Computed values

Compound; Symmetry; Case; Theory; Remark; Result
Ba3Bi2TeO9; #165; hole carriers; r2SCAN + spin-orbit coupling; -; "Seebeck coefficient at 900 K and a carrier concentration of 1e+18 cm⁻³ 732 μV K⁻¹; Seebeck coefficient at 900 K and a carrier concentration of 1e+19 cm⁻³ 534 μV K⁻¹; Seebeck coefficient at 900 K and a carrier concentration of 1e+20 cm⁻³ 335 μV K⁻¹; Seebeck coefficient at 900 K and a carrier concentration of 1e+21 cm⁻³ 137 μV K⁻¹"
rock-salt erbium monophosphide; -; electrons in the conduction band; hybrid DFT (HSE06); -; "Seebeck coefficient at 900 K and a carrier concentration of 1e+18 cm⁻³ -14 μV K⁻¹; Seebeck coefficient at 900 K and a carrier concentration of 1e+19 cm⁻³ -15 μV K⁻¹; Seebeck coefficient at 900 K and a carrier concentration of 1e+20 cm⁻³ -19 μV K⁻¹; Seebeck coefficient at 900 K and a carrier concentration of 1e+21 cm⁻³ -42 μV K⁻¹"
Ti3SnO8; #3; hole carriers; HSE06 + spin-orbit coupling; -; "Seebeck coefficient at 900 K and a carrier concentration of 1e+18 cm⁻³ 858 μV K⁻¹; Seebeck coefficient at 900 K and a carrier concentration of 1e+19 cm⁻³ 660 μV K⁻¹; Seebeck coefficient at 900 K and a carrier concentration of 1e+20 cm⁻³ 462 μV K⁻¹; Seebeck coefficient at 900 K and a carrier concentration of 1e+21 cm⁻³ 268 μV K⁻¹"
Mg6HfS8; #225; hole carriers; r2SCAN + spin-orbit coupling; -; "Seebeck coefficient at 900 K and a carrier concentration of 1e+18 cm⁻³ 770 μV K⁻¹; Seebeck coefficient at 900 K and a carrier concentration of 1e+19 cm⁻³ 572 μV K⁻¹; Seebeck coefficient at 900 K and a carrier concentration of 1e+20 cm⁻³ 375 μV K⁻¹; Seebeck coefficient at 900 K and a carrier concentration of 1e+21 cm⁻³ 185 μV K⁻¹"
claudetite II (As2O3); P21/c; holes; HSE06 + spin-orbit coupling; -; "Seebeck coefficient at 900 K and a carrier concentration of 1e+18 cm⁻³ 693 μV K⁻¹; Seebeck coefficient at 900 K and a carrier concentration of 1e+19 cm⁻³ 495 μV K⁻¹; Seebeck coefficient at 900 K and a carrier concentration of 1e+20 cm⁻³ 300 μV K⁻¹; Seebeck coefficient at 900 K and a carrier concentration of 1e+21 cm⁻³ 121 μV K⁻¹"
CaCO3; P321; electrons; HSE06 + spin-orbit coupling; -; "Seebeck coefficient at 900 K and a carrier concentration of 1e+18 cm⁻³ -735 μV K⁻¹; Seebeck coefficient at 900 K and a carrier concentration of 1e+19 cm⁻³ -537 μV K⁻¹; Seebeck coefficient at 900 K and a carrier concentration of 1e+20 cm⁻³ -342 μV K⁻¹; Seebeck coefficient at 900 K and a carrier concentration of 1e+21 cm⁻³ -165 μV K⁻¹"
SrWN3; #1; electrons in the conduction band; r2SCAN + spin-orbit coupling; The undoped crystal's own electrons and holes change the coefficient by 10 μV/K or more up to 10¹⁸ per cm³ at 900 K, and the second set's often at heavier doping and lower temperature too. Those values hang on the gap, and on giving electrons and holes the same relaxation time. r2SCAN usually makes a gap too narrow. HSE06 gives these bands a gap of 1.92 eV; "Seebeck coefficient at 900 K and a carrier concentration of 1e+18 cm⁻³ -681 μV K⁻¹; Seebeck coefficient at 900 K and a carrier concentration of 1e+19 cm⁻³ -518 μV K⁻¹; Seebeck coefficient at 900 K and a carrier concentration of 1e+20 cm⁻³ -320 μV K⁻¹; Seebeck coefficient at 900 K and a carrier concentration of 1e+21 cm⁻³ -127 μV K⁻¹"
CdSbS2Br; #12; hole carriers; HSE06 + spin-orbit coupling; -; "Seebeck coefficient at 900 K and a carrier concentration of 1e+18 cm⁻³ 756 μV K⁻¹; Seebeck coefficient at 900 K and a carrier concentration of 1e+19 cm⁻³ 557 μV K⁻¹; Seebeck coefficient at 900 K and a carrier concentration of 1e+20 cm⁻³ 360 μV K⁻¹; Seebeck coefficient at 900 K and a carrier concentration of 1e+21 cm⁻³ 173 μV K⁻¹"
MgGa4O7; C2/c; holes; r2SCAN + spin-orbit coupling; -; "Seebeck coefficient at 900 K and a carrier concentration of 1e+18 cm⁻³ 838 μV K⁻¹; Seebeck coefficient at 900 K and a carrier concentration of 1e+19 cm⁻³ 640 μV K⁻¹; Seebeck coefficient at 900 K and a carrier concentration of 1e+20 cm⁻³ 442 μV K⁻¹; Seebeck coefficient at 900 K and a carrier concentration of 1e+21 cm⁻³ 248 μV K⁻¹"
ordered Hg0.5Cd0.5S; #160; hole carriers; r2SCAN + spin-orbit coupling; The undoped crystal's own electrons and holes change the coefficient by 10 μV/K or more up to 10¹⁸ per cm³ at 600 K and up to 10¹⁹ at 900 K, and the second set's often at heavier doping and lower temperature too. Those values, of which some even have their sign reversed, hang on the gap, and on giving electrons and holes the same relaxation time. r2SCAN usually makes a gap too narrow. HSE06 gives these bands a gap of 1.11 eV; "Seebeck coefficient at 900 K and a carrier concentration of 1e+18 cm⁻³ -119 μV K⁻¹; Seebeck coefficient at 900 K and a carrier concentration of 1e+19 cm⁻³ 419 μV K⁻¹; Seebeck coefficient at 900 K and a carrier concentration of 1e+20 cm⁻³ 328 μV K⁻¹; Seebeck coefficient at 900 K and a carrier concentration of 1e+21 cm⁻³ 149 μV K⁻¹"
CdSe2O5; C2/c; electrons; r2SCAN + spin-orbit coupling; -; "Seebeck coefficient at 900 K and a carrier concentration of 1e+18 cm⁻³ -713 μV K⁻¹; Seebeck coefficient at 900 K and a carrier concentration of 1e+19 cm⁻³ -515 μV K⁻¹; Seebeck coefficient at 900 K and a carrier concentration of 1e+20 cm⁻³ -319 μV K⁻¹; Seebeck coefficient at 900 K and a carrier concentration of 1e+21 cm⁻³ -135 μV K⁻¹"
BaSr2Sc2O6; #139; electrons in the conduction band; r2SCAN + spin-orbit coupling; -; "Seebeck coefficient at 900 K and a carrier concentration of 1e+18 cm⁻³ -638 μV K⁻¹; Seebeck coefficient at 900 K and a carrier concentration of 1e+19 cm⁻³ -440 μV K⁻¹; Seebeck coefficient at 900 K and a carrier concentration of 1e+20 cm⁻³ -241 μV K⁻¹; Seebeck coefficient at 900 K and a carrier concentration of 1e+21 cm⁻³ -61 μV K⁻¹"
SrTe2; I4/mcm; holes; r2SCAN + spin-orbit coupling; The undoped crystal's own electrons and holes change the coefficient by 10 μV/K or more up to 10¹⁸ per cm³ at 600 K and up to 10¹⁹ at 900 K, and the second set's often at heavier doping and lower temperature too. Those values, of which some even have their sign reversed, hang on the gap, and on giving electrons and holes the same relaxation time. r2SCAN usually makes a gap too narrow. HSE06 gives these bands a gap of 0.84 eV; "Seebeck coefficient at 900 K and a carrier concentration of 1e+18 cm⁻³ -16 μV K⁻¹; Seebeck coefficient at 900 K and a carrier concentration of 1e+19 cm⁻³ 163 μV K⁻¹; Seebeck coefficient at 900 K and a carrier concentration of 1e+20 cm⁻³ 168 μV K⁻¹"
BaSrMgTeO6; F-43m; holes; HSE06 + spin-orbit coupling; -; "Seebeck coefficient at 900 K and a carrier concentration of 1e+18 cm⁻³ 838 μV K⁻¹; Seebeck coefficient at 900 K and a carrier concentration of 1e+19 cm⁻³ 640 μV K⁻¹; Seebeck coefficient at 900 K and a carrier concentration of 1e+20 cm⁻³ 441 μV K⁻¹; Seebeck coefficient at 900 K and a carrier concentration of 1e+21 cm⁻³ 244 μV K⁻¹"
Si2BP; #122; electrons in the conduction band; HSE06 + spin-orbit coupling; -; "Seebeck coefficient at 900 K and a carrier concentration of 1e+18 cm⁻³ -527 μV K⁻¹; Seebeck coefficient at 900 K and a carrier concentration of 1e+19 cm⁻³ -412 μV K⁻¹; Seebeck coefficient at 900 K and a carrier concentration of 1e+20 cm⁻³ -223 μV K⁻¹; Seebeck coefficient at 900 K and a carrier concentration of 1e+21 cm⁻³ -78 μV K⁻¹"
CaSb2O4; #12; electrons in the conduction band; HSE06 + spin-orbit coupling; -; "Seebeck coefficient at 900 K and a carrier concentration of 1e+18 cm⁻³ -721 μV K⁻¹; Seebeck coefficient at 900 K and a carrier concentration of 1e+19 cm⁻³ -523 μV K⁻¹; Seebeck coefficient at 900 K and a carrier concentration of 1e+20 cm⁻³ -327 μV K⁻¹; Seebeck coefficient at 900 K and a carrier concentration of 1e+21 cm⁻³ -155 μV K⁻¹"
GeSe; R-3m; holes; r2SCAN + spin-orbit coupling; The undoped crystal's own electrons and holes change the coefficient by 10 μV/K or more up to 10¹⁹ per cm³ at 300 K, up to 10²⁰ at 600 K and up to 10²⁰ at 900 K, and the second set's often at heavier doping and lower temperature too. Those values, of which some even have their sign reversed, hang on the gap, and on giving electrons and holes the same relaxation time. r2SCAN usually makes a gap too narrow. HSE06 gives these bands a gap of 0.19 eV; "Seebeck coefficient at 900 K and a carrier concentration of 1e+18 cm⁻³ -80 μV K⁻¹; Seebeck coefficient at 900 K and a carrier concentration of 1e+19 cm⁻³ -69 μV K⁻¹; Seebeck coefficient at 900 K and a carrier concentration of 1e+20 cm⁻³ 41 μV K⁻¹"
Fe3Al2Si4; #63; electrons in the conduction band; r2SCAN + spin-orbit coupling; The undoped crystal's own electrons and holes change the coefficient by 10 μV/K or more up to 10²¹ per cm³ at 300 K, up to 10²¹ at 600 K and up to 10²¹ at 900 K, and the second set's often at heavier doping and lower temperature too. Those values, of which some even have their sign reversed, hang on the overlap, and on giving electrons and holes the same relaxation time; "Seebeck coefficient at 900 K and a carrier concentration of 1e+18 cm⁻³ 5 μV K⁻¹; Seebeck coefficient at 900 K and a carrier concentration of 1e+19 cm⁻³ 5 μV K⁻¹; Seebeck coefficient at 900 K and a carrier concentration of 1e+20 cm⁻³ 6 μV K⁻¹; Seebeck coefficient at 900 K and a carrier concentration of 1e+21 cm⁻³ 8 μV K⁻¹"
CuScTiS4; #74; electrons in the conduction band; r2SCAN + spin-orbit coupling; The undoped crystal's own electrons and holes change the coefficient by 10 μV/K or more up to 10²⁰ per cm³ at 300 K, up to 10²⁰ at 600 K and up to 10²¹ at 900 K, and the second set's often at heavier doping and lower temperature too. Those values, of which some even have their sign reversed, hang on the overlap, and on giving electrons and holes the same relaxation time. r2SCAN can close a real gap. HSE06 gives these bands a gap of 0.34 eV; "Seebeck coefficient at 900 K and a carrier concentration of 1e+18 cm⁻³ 38 μV K⁻¹; Seebeck coefficient at 900 K and a carrier concentration of 1e+19 cm⁻³ 33 μV K⁻¹; Seebeck coefficient at 900 K and a carrier concentration of 1e+20 cm⁻³ -12 μV K⁻¹; Seebeck coefficient at 900 K and a carrier concentration of 1e+21 cm⁻³ -108 μV K⁻¹"
monoclinic BaMo2TeO9; -; electrons in the conduction band; r2SCAN + spin-orbit coupling; The electrons are so heavy that they may hop rather than move in bands, which the calculation assumes; "Seebeck coefficient at 900 K and a carrier concentration of 1e+18 cm⁻³ -819 μV K⁻¹; Seebeck coefficient at 900 K and a carrier concentration of 1e+19 cm⁻³ -621 μV K⁻¹; Seebeck coefficient at 900 K and a carrier concentration of 1e+20 cm⁻³ -422 μV K⁻¹; Seebeck coefficient at 900 K and a carrier concentration of 1e+21 cm⁻³ -219 μV K⁻¹"
C8H8Cl2N4Zn; #68; electrons in the conduction band; r2SCAN + spin-orbit coupling; -; "Seebeck coefficient at 900 K and a carrier concentration of 1e+18 cm⁻³ -764 μV K⁻¹; Seebeck coefficient at 900 K and a carrier concentration of 1e+19 cm⁻³ -565 μV K⁻¹; Seebeck coefficient at 900 K and a carrier concentration of 1e+20 cm⁻³ -367 μV K⁻¹; Seebeck coefficient at 900 K and a carrier concentration of 1e+21 cm⁻³ -168 μV K⁻¹"
Rb2PbCr2O8; #166; hole carriers; HSE06 + spin-orbit coupling; The holes are so heavy that they may hop rather than move in bands, which the calculation assumes; "Seebeck coefficient at 900 K and a carrier concentration of 1e+18 cm⁻³ 825 μV K⁻¹; Seebeck coefficient at 900 K and a carrier concentration of 1e+19 cm⁻³ 626 μV K⁻¹; Seebeck coefficient at 900 K and a carrier concentration of 1e+20 cm⁻³ 428 μV K⁻¹; Seebeck coefficient at 900 K and a carrier concentration of 1e+21 cm⁻³ 225 μV K⁻¹"
CaMg3(CO3)4; #155; electrons in the conduction band; r2SCAN + spin-orbit coupling; -; "Seebeck coefficient at 900 K and a carrier concentration of 1e+18 cm⁻³ -786 μV K⁻¹; Seebeck coefficient at 900 K and a carrier concentration of 1e+19 cm⁻³ -588 μV K⁻¹; Seebeck coefficient at 900 K and a carrier concentration of 1e+20 cm⁻³ -391 μV K⁻¹; Seebeck coefficient at 900 K and a carrier concentration of 1e+21 cm⁻³ -204 μV K⁻¹"
Mg3Sn2O7; Cmc21; holes; HSE06 + spin-orbit coupling; The holes are so heavy that they may hop rather than move in bands, which the calculation assumes; "Seebeck coefficient at 900 K and a carrier concentration of 1e+18 cm⁻³ 888 μV K⁻¹; Seebeck coefficient at 900 K and a carrier concentration of 1e+19 cm⁻³ 689 μV K⁻¹; Seebeck coefficient at 900 K and a carrier concentration of 1e+20 cm⁻³ 491 μV K⁻¹; Seebeck coefficient at 900 K and a carrier concentration of 1e+21 cm⁻³ 292 μV K⁻¹"
DyCuSn; #194; hole carriers; r2SCAN + spin-orbit coupling; The undoped crystal's own electrons and holes change the coefficient by 10 μV/K or more up to 10²¹ per cm³ at 300 K, up to 10²¹ at 600 K and up to 10²¹ at 900 K, and the second set's often at heavier doping and lower temperature too. Those values, of which some even have their sign reversed, hang on the overlap, and on giving electrons and holes the same relaxation time. r2SCAN can close a real gap. In the DFT code and without spin-orbit coupling, HSE06 gives these bands no gap; "Seebeck coefficient at 900 K and a carrier concentration of 1e+18 cm⁻³ -11 μV K⁻¹; Seebeck coefficient at 900 K and a carrier concentration of 1e+19 cm⁻³ -11 μV K⁻¹; Seebeck coefficient at 900 K and a carrier concentration of 1e+20 cm⁻³ -10 μV K⁻¹; Seebeck coefficient at 900 K and a carrier concentration of 1e+21 cm⁻³ -7 μV K⁻¹"
FePSe; #14; electrons in the conduction band; HSE06 + spin-orbit coupling; -; "Seebeck coefficient at 900 K and a carrier concentration of 1e+18 cm⁻³ -240 μV K⁻¹; Seebeck coefficient at 900 K and a carrier concentration of 1e+19 cm⁻³ -533 μV K⁻¹; Seebeck coefficient at 900 K and a carrier concentration of 1e+20 cm⁻³ -362 μV K⁻¹; Seebeck coefficient at 900 K and a carrier concentration of 1e+21 cm⁻³ -180 μV K⁻¹"
scheelite-type samarium(III) arsenate; -; electrons in the conduction band; hybrid DFT (HSE06); -; "Seebeck coefficient at 900 K and a carrier concentration of 1e+18 cm⁻³ -716 μV K⁻¹; Seebeck coefficient at 900 K and a carrier concentration of 1e+19 cm⁻³ -518 μV K⁻¹; Seebeck coefficient at 900 K and a carrier concentration of 1e+20 cm⁻³ -331 μV K⁻¹; Seebeck coefficient at 900 K and a carrier concentration of 1e+21 cm⁻³ -168 μV K⁻¹"
Ba5As2O2; #46; electrons in the conduction band; HSE06 + spin-orbit coupling; -; "Seebeck coefficient at 900 K and a carrier concentration of 1e+18 cm⁻³ -554 μV K⁻¹; Seebeck coefficient at 900 K and a carrier concentration of 1e+19 cm⁻³ -361 μV K⁻¹; Seebeck coefficient at 900 K and a carrier concentration of 1e+20 cm⁻³ -196 μV K⁻¹; Seebeck coefficient at 900 K and a carrier concentration of 1e+21 cm⁻³ -79 μV K⁻¹"
MgGaAlTeSe3; #1; electrons in the conduction band; r2SCAN + spin-orbit coupling; -; "Seebeck coefficient at 900 K and a carrier concentration of 1e+18 cm⁻³ -612 μV K⁻¹; Seebeck coefficient at 900 K and a carrier concentration of 1e+19 cm⁻³ -416 μV K⁻¹; Seebeck coefficient at 900 K and a carrier concentration of 1e+20 cm⁻³ -232 μV K⁻¹; Seebeck coefficient at 900 K and a carrier concentration of 1e+21 cm⁻³ -97 μV K⁻¹"
Nb3Ru5B2; #127; electrons in the conduction band; r2SCAN + spin-orbit coupling; The undoped crystal's own electrons and holes change the coefficient by 10 μV/K or more up to 10²¹ per cm³ at 300 K, up to 10²¹ at 600 K and up to 10²¹ at 900 K, and the second set's often at heavier doping and lower temperature too. Those values, of which some even have their sign reversed, hang on the overlap, and on giving electrons and holes the same relaxation time. r2SCAN can close a real gap; "Seebeck coefficient at 900 K and a carrier concentration of 1e+18 cm⁻³ 5 μV K⁻¹; Seebeck coefficient at 900 K and a carrier concentration of 1e+19 cm⁻³ 5 μV K⁻¹; Seebeck coefficient at 900 K and a carrier concentration of 1e+20 cm⁻³ 4 μV K⁻¹; Seebeck coefficient at 900 K and a carrier concentration of 1e+21 cm⁻³ -1 μV K⁻¹"
La2GeI2; #164; hole carriers; HSE06 + spin-orbit coupling; -; "Seebeck coefficient at 900 K and a carrier concentration of 1e+18 cm⁻³ -221 μV K⁻¹; Seebeck coefficient at 900 K and a carrier concentration of 1e+19 cm⁻³ -11 μV K⁻¹; Seebeck coefficient at 900 K and a carrier concentration of 1e+20 cm⁻³ 363 μV K⁻¹; Seebeck coefficient at 900 K and a carrier concentration of 1e+21 cm⁻³ 193 μV K⁻¹"
GeF3; #225; hole carriers; HSE06 + spin-orbit coupling; -; "Seebeck coefficient at 900 K and a carrier concentration of 1e+18 cm⁻³ 786 μV K⁻¹; Seebeck coefficient at 900 K and a carrier concentration of 1e+19 cm⁻³ 588 μV K⁻¹; Seebeck coefficient at 900 K and a carrier concentration of 1e+20 cm⁻³ 389 μV K⁻¹; Seebeck coefficient at 900 K and a carrier concentration of 1e+21 cm⁻³ 188 μV K⁻¹"